Calculations on LaAlTeO6 (P-31c, #163) with DFT (r2SCAN) yield a Vzz(La) of -12.6 ×10²¹ V/m², a La quadrupolar asymmetry parameter ηQ of 0.00, a magnitude of the La quadrupole coupling constant of 62.6 MHz, a frequency of the uppermost La NQR line of 13.4 MHz, a Vzz(Al) of 0.32 ×10²¹ V/m² and an Al quadrupolar asymmetry parameter ηQ of 0.00.